At the HSE06 on r2SCAN geometries level, an O atom (bonded to 3 Ga; 2.67 Å from the defect) at an O vacancy (charge +2; the missing O was bonded to 1 In, 2 Ga and 1 Zn; nearest metals Ga at 1.9 Å, Zn at 2.2 Å, In at 2.3 Å, Ga at 2.4 Å and Ga at 3.5 Å) in amorphous In-Ga-Zn-O (In:Ga:Zn = 1:4:1) (remark: such values missed their lab check; a learned potential made the glass; includes a lasting rearrangement of the glass) shows a ¹⁷O C_Q of 5.08 MHz.